DFT results

Task: estimate the r²SCAN+rVV10 result for BaBrCl (space group F-43m).
Answer: maximum thickness-extensional electromechanical coupling k_t² 2.0 %, maximum longitudinal piezoelectric strain coefficient 14.9 pC/N, maximum longitudinal piezoelectric stress coefficient 0.23 C m⁻², highest longitudinal piezoelectric g constant 218.8 mV m/N, d_h 0.0 pC/N and maximum shear-mode piezoelectric charge coefficient 25.9 pC/N

Q: What does DFT-r2SCAN give for sodium metaaluminate (NaAlO₂) (space group I4̄2d)?
A: The maximum thickness-extensional electromechanical coupling k_t² is 7.1 %, the maximum longitudinal piezoelectric strain coefficient is 9.3 pC/N, the maximum longitudinal piezoelectric stress coefficient is 0.84 C m⁻², the maximum effective transverse piezoelectric coefficient e31,f is 1.24 C m⁻², the highest longitudinal piezoelectric g constant is 135.6 mV m/N and the max. harvester FoM e31,f²/ε is 19.1 GPa.

Q: What does DFT-r2SCAN give for NaSeO₂F (space group Cc)?
A: The maximum thickness-extensional electromechanical coupling k_t² is 15.4 %, the maximum longitudinal piezoelectric strain coefficient is 21.6 pC/N, the maximum longitudinal piezoelectric stress coefficient is 0.69 C m⁻², the highest longitudinal piezoelectric g constant is 307.2 mV m/N, the d_h is 12.5 pC/N and the maximum shear-mode piezoelectric charge coefficient is 21.3 pC/N.

Task: estimate the r²SCAN+rVV10 result for Li2ZnBr4 (space group Pmn21).
Answer: maximum thickness-extensional electromechanical coupling k_t² 3.8 %, maximum longitudinal piezoelectric strain coefficient 11.5 pC/N, maximum longitudinal piezoelectric stress coefficient 0.23 C m⁻², maximum effective transverse piezoelectric coefficient e31,f 0.20 C m⁻², highest longitudinal piezoelectric g constant 239.1 mV m/N and max. harvester FoM e31,f²/ε 0.9 GPa

Task: estimate the DFT-r2SCAN result for Li2Ti2O5 (space group Ccc2).
Answer: maximum thickness-extensional electromechanical coupling k_t² 1.5 %, maximum longitudinal piezoelectric strain coefficient 6.2 pC/N, maximum longitudinal piezoelectric stress coefficient 0.28 C m⁻², maximum effective transverse piezoelectric coefficient e31,f 0.39 C m⁻², highest longitudinal piezoelectric g constant 97.6 mV m/N and max. harvester FoM e31,f²/ε 2.5 GPa

Q: What does DFT-r2SCAN give for Bi2ScAlO6 (space group R3)?
A: The maximum thickness-extensional electromechanical coupling k_t² is 38.4 %, the maximum longitudinal piezoelectric strain coefficient is 63.7 pC/N, the maximum longitudinal piezoelectric stress coefficient is 5.50 C m⁻², the maximum effective transverse piezoelectric coefficient e31,f is 4.79 C m⁻², the highest longitudinal piezoelectric g constant is 90.8 mV m/N and the max. harvester FoM e31,f²/ε is 29.9 GPa.

Q: What does DFT-r2SCAN give for Ca₄Si₃O₉(OH)₂ (space group Ama2)?
A: The maximum thickness-extensional electromechanical coupling k_t² is 1.3 %, the maximum longitudinal piezoelectric strain coefficient is 3.0 pC/N, the maximum longitudinal piezoelectric stress coefficient is 0.38 C m⁻², the maximum effective transverse piezoelectric coefficient e31,f is 0.26 C m⁻², the highest longitudinal piezoelectric g constant is 42.3 mV m/N and the max. harvester FoM e31,f²/ε is 0.9 GPa.

Q: What does DFT-r2SCAN give for Li₃NbS₄ (space group P4̄3m)?
A: The maximum thickness-extensional electromechanical coupling k_t² is 0.0 %, the maximum longitudinal piezoelectric strain coefficient is 1.5 pC/N, the maximum longitudinal piezoelectric stress coefficient is 0.01 C m⁻², the maximum effective transverse piezoelectric coefficient e31,f is 0.02 C m⁻², the highest longitudinal piezoelectric g constant is 43.2 mV m/N and the max. harvester FoM e31,f²/ε is 0.0 GPa.

Task: estimate the DFT-r2SCAN result for RbK2TbCl6 (space group R3).
Answer: maximum thickness-extensional electromechanical coupling k_t² 14.5 %, maximum longitudinal piezoelectric stress coefficient 0.42 C m⁻² and maximum effective transverse piezoelectric coefficient e31,f 0.40 C m⁻²

Q: What does DFT-r2SCAN give for wurtzite ZnO (space group P63mc)?
A: The maximum thickness-extensional electromechanical coupling k_t² is 8.0 %, the maximum longitudinal piezoelectric strain coefficient is 11.9 pC/N, the maximum longitudinal piezoelectric stress coefficient is 1.29 C m⁻², the maximum effective transverse piezoelectric coefficient e31,f is 1.31 C m⁻², the highest longitudinal piezoelectric g constant is 109.8 mV m/N and the max. harvester FoM e31,f²/ε is 18.5 GPa.

Task: estimate the r²SCAN+rVV10 result for Ba4OI3Cl3 (space group P63mc).
Answer: maximum thickness-extensional electromechanical coupling k_t² 10.3 %, maximum longitudinal piezoelectric strain coefficient 33.3 pC/N, maximum longitudinal piezoelectric stress coefficient 0.46 C m⁻², maximum effective transverse piezoelectric coefficient e31,f 0.49 C m⁻², highest longitudinal piezoelectric g constant 331.0 mV m/N and max. harvester FoM e31,f²/ε 2.6 GPa

Task: estimate the DFT-r2SCAN result for LiAgBr₂ (space group Pmn2₁).
Answer: maximum thickness-extensional electromechanical coupling k_t² 8.2 %, maximum longitudinal piezoelectric strain coefficient 34.8 pC/N, maximum longitudinal piezoelectric stress coefficient 0.36 C m⁻², highest longitudinal piezoelectric g constant 498.2 mV m/N, d_h 1.3 pC/N and maximum shear-mode piezoelectric charge coefficient 49.8 pC/N

Task: estimate the DFT-r2SCAN result for LiTaO₂ (space group R3m).
Answer: maximum thickness-extensional electromechanical coupling k_t² 2.5 %, maximum longitudinal piezoelectric strain coefficient 12.9 pC/N, maximum longitudinal piezoelectric stress coefficient 0.95 C m⁻², maximum effective transverse piezoelectric coefficient e31,f 1.44 C m⁻², highest longitudinal piezoelectric g constant 92.7 mV m/N and max. harvester FoM e31,f²/ε 13.8 GPa

Task: estimate the DFT-r2SCAN result for NaHoTi2O6 (space group Pmc21).
Answer: maximum thickness-extensional electromechanical coupling k_t² 20.6 %, maximum longitudinal piezoelectric strain coefficient 26.5 pC/N, maximum longitudinal piezoelectric stress coefficient 4.85 C m⁻², maximum effective transverse piezoelectric coefficient e31,f 2.93 C m⁻², highest longitudinal piezoelectric g constant 52.2 mV m/N and max. harvester FoM e31,f²/ε 16.9 GPa

Q: What does DFT-r2SCAN give for AcBO₃ (space group R3m)?
A: The maximum thickness-extensional electromechanical coupling k_t² is 20.9 %, the maximum longitudinal piezoelectric strain coefficient is 17.5 pC/N, the maximum longitudinal piezoelectric stress coefficient is 1.36 C m⁻², the highest longitudinal piezoelectric g constant is 153.1 mV m/N, the d_h is 18.3 pC/N and the maximum shear-mode piezoelectric charge coefficient is 16.8 pC/N.

Q: What does DFT-r2SCAN give for NaAlSiS₄ (space group I4̄)?
A: The maximum thickness-extensional electromechanical coupling k_t² is 3.6 % and the maximum longitudinal piezoelectric stress coefficient is 0.33 C m⁻².

Q: What does DFT-r2SCAN give for indium oxide hydroxide (InO(OH)) (space group Pmn2₁)?
A: The maximum thickness-extensional electromechanical coupling k_t² is 5.5 %, the maximum longitudinal piezoelectric strain coefficient is 4.9 pC/N, the maximum longitudinal piezoelectric stress coefficient is 1.09 C m⁻², the maximum effective transverse piezoelectric coefficient e31,f is 0.55 C m⁻², the highest longitudinal piezoelectric g constant is 50.9 mV m/N and the max. harvester FoM e31,f²/ε is 3.8 GPa.

Q: What does DFT-r2SCAN give for Ca7Mg5Te4O24 (space group P1)?
A: The maximum thickness-extensional electromechanical coupling k_t² is 0.7 %, the maximum longitudinal piezoelectric strain coefficient is 2.8 pC/N, the maximum longitudinal piezoelectric stress coefficient is 0.50 C m⁻², the maximum effective transverse piezoelectric coefficient e31,f is 0.66 C m⁻², the highest longitudinal piezoelectric g constant is 20.5 mV m/N and the max. harvester FoM e31,f²/ε is 2.9 GPa.

Q: What does DFT-r2SCAN give for NaTaMoO6 (space group R3)?
A: The maximum thickness-extensional electromechanical coupling k_t² is 54.2 %, the maximum longitudinal piezoelectric stress coefficient is 6.84 C m⁻², the d_h is 12.3 pC/N, the lowest principal piezoelectric d coefficient (E ∥ polar axis) is 0.0 pC/N and the largest squared coupling factor of the thickness-shear mode is 92.9 %.

Task: estimate the DFT-r2SCAN result for SrMgTaN₃ (space group Cc).
Answer: maximum thickness-extensional electromechanical coupling k_t² 2.0 %, maximum longitudinal piezoelectric strain coefficient 7.3 pC/N, maximum longitudinal piezoelectric stress coefficient 0.60 C m⁻², maximum effective transverse piezoelectric coefficient e31,f 0.71 C m⁻², highest longitudinal piezoelectric g constant 65.6 mV m/N and max. harvester FoM e31,f²/ε 4.8 GPa

Q: What does DFT-r2SCAN give for Ba₂O(O₂) (space group P4mm)?
A: The maximum thickness-extensional electromechanical coupling k_t² is 0.1 %, the maximum longitudinal piezoelectric stress coefficient is 0.10 C m⁻², the maximum effective transverse piezoelectric coefficient e31,f is 0.17 C m⁻², the max. harvester FoM e31,f²/ε is 0.4 GPa, the d_h is 2.1 pC/N and the lowest principal piezoelectric d coefficient (E ∥ polar axis) is 0.1 pC/N.

Q: What does DFT-r2SCAN give for rhombohedral PbZrO3 (space group R3m)?
A: The maximum thickness-extensional electromechanical coupling k_t² is 16.8 %, the maximum longitudinal piezoelectric strain coefficient is 33.5 pC/N, the maximum longitudinal piezoelectric stress coefficient is 3.68 C m⁻², the highest longitudinal piezoelectric g constant is 68.0 mV m/N, the d_h is 10.4 pC/N and the maximum shear-mode piezoelectric charge coefficient is 73.1 pC/N.

Task: estimate the DFT-r2SCAN result for barium magnesium tetrafluoride (BaMgF₄) (space group Cmc2₁).
Answer: maximum thickness-extensional electromechanical coupling k_t² 5.5 %, maximum longitudinal piezoelectric strain coefficient 9.0 pC/N, maximum longitudinal piezoelectric stress coefficient 0.66 C m⁻², maximum effective transverse piezoelectric coefficient e31,f 0.82 C m⁻², highest longitudinal piezoelectric g constant 113.1 mV m/N and max. harvester FoM e31,f²/ε 5.7 GPa

Q: What does DFT-r2SCAN give for NaDyTi2O6 (space group R3)?
A: The maximum thickness-extensional electromechanical coupling k_t² is 31.0 %, the maximum longitudinal piezoelectric strain coefficient is 45.5 pC/N, the maximum longitudinal piezoelectric stress coefficient is 5.20 C m⁻², the maximum effective transverse piezoelectric coefficient e31,f is 4.26 C m⁻², the highest longitudinal piezoelectric g constant is 78.1 mV m/N and the max. harvester FoM e31,f²/ε is 27.8 GPa.

Task: estimate the DFT-r2SCAN result for Ca₄Ga₃Al₃O₁₂Te (space group P4̄3n).
Answer: maximum thickness-extensional electromechanical coupling k_t² 2.9 %, maximum longitudinal piezoelectric strain coefficient 8.4 pC/N, maximum longitudinal piezoelectric stress coefficient 0.56 C m⁻², maximum effective transverse piezoelectric coefficient e31,f 0.57 C m⁻², highest longitudinal piezoelectric g constant 99.5 mV m/N and max. harvester FoM e31,f²/ε 4.0 GPa

Task: estimate the DFT-r2SCAN result for LaGeTaO₆ (space group P312).
Answer: maximum thickness-extensional electromechanical coupling k_t² 0.1 %, maximum longitudinal piezoelectric strain coefficient 3.8 pC/N, maximum longitudinal piezoelectric stress coefficient 0.21 C m⁻², maximum effective transverse piezoelectric coefficient e31,f 0.71 C m⁻², highest longitudinal piezoelectric g constant 18.1 mV m/N and max. harvester FoM e31,f²/ε 2.5 GPa

Task: estimate the DFT-r2SCAN result for LaBiSb2O8 (space group C2).
Answer: maximum thickness-extensional electromechanical coupling k_t² 6.4 %, maximum longitudinal piezoelectric strain coefficient 14.0 pC/N, maximum longitudinal piezoelectric stress coefficient 1.42 C m⁻², maximum effective transverse piezoelectric coefficient e31,f 1.51 C m⁻², highest longitudinal piezoelectric g constant 71.0 mV m/N and max. harvester FoM e31,f²/ε 10.7 GPa

Q: What does DFT-r2SCAN give for rhombohedral potassium iodate?
A: The maximum thickness-extensional electromechanical coupling k_t² is 52.9 %, the maximum longitudinal piezoelectric strain coefficient is 63.4 pC/N, the maximum longitudinal piezoelectric stress coefficient is 1.51 C m⁻², the highest longitudinal piezoelectric g constant is 419.0 mV m/N, the d_h is 47.8 pC/N and the maximum shear-mode piezoelectric charge coefficient is 59.7 pC/N.

Task: estimate the DFT-r2SCAN result for Li₂CdSiO₄ (space group Pmn2₁).
Answer: maximum thickness-extensional electromechanical coupling k_t² 7.8 %, maximum longitudinal piezoelectric strain coefficient 9.4 pC/N, maximum longitudinal piezoelectric stress coefficient 0.94 C m⁻², maximum effective transverse piezoelectric coefficient e31,f 1.07 C m⁻², highest longitudinal piezoelectric g constant 117.7 mV m/N and max. harvester FoM e31,f²/ε 15.8 GPa

Task: estimate the DFT-r2SCAN result for K₃TbF₆ (space group R3).
Answer: maximum thickness-extensional electromechanical coupling k_t² 3.3 %, maximum longitudinal piezoelectric strain coefficient 12.6 pC/N, maximum longitudinal piezoelectric stress coefficient 0.25 C m⁻², maximum effective transverse piezoelectric coefficient e31,f 0.19 C m⁻², highest longitudinal piezoelectric g constant 211.2 mV m/N and max. harvester FoM e31,f²/ε 0.6 GPa

Q: What does r²SCAN+rVV10 give for Na₆ZnS₄ (space group P6₃mc)?
A: The maximum thickness-extensional electromechanical coupling k_t² is 5.3 %, the maximum longitudinal piezoelectric strain coefficient is 12.5 pC/N, the maximum longitudinal piezoelectric stress coefficient is 0.45 C m⁻², the maximum effective transverse piezoelectric coefficient e31,f is 0.36 C m⁻², the highest longitudinal piezoelectric g constant is 161.4 mV m/N and the max. harvester FoM e31,f²/ε is 1.7 GPa.

Q: What does DFT-r2SCAN give for gallia (Ga₂O₃) (space group P2₁)?
A: The maximum thickness-extensional electromechanical coupling k_t² is 4.4 %, the maximum longitudinal piezoelectric strain coefficient is 8.6 pC/N, the maximum longitudinal piezoelectric stress coefficient is 1.19 C m⁻², the maximum effective transverse piezoelectric coefficient e31,f is 1.08 C m⁻², the highest longitudinal piezoelectric g constant is 63.3 mV m/N and the max. harvester FoM e31,f²/ε is 9.3 GPa.